HSE06 gives hexagonal Sc<sub>3</sub>Pd<sub>2</sub>AlGa<sub>3</sub> (P-6) an electronic density of states near the Fermi level (within about 0.4 eV) of 0.280 states/eV per atom.
r2SCAN gives orthorhombic TiNb<sub>3</sub>Co<sub>4</sub>Cu<sub>2</sub> (Amm2) an average distance from Nb to its 6 nearest neighbors of 2.507 Å.